DFT results

Q: What does vdW-DF2 give for H2 adsorbed on bare TiN(111), ending in Ti (coverage 1.08 per nm², intact) (remark: at best metastable, as a reacted form is lower in r2SCAN+rVV10)?
A: The shortest bond from adsorbate H to surface Ti is 1.97 Å.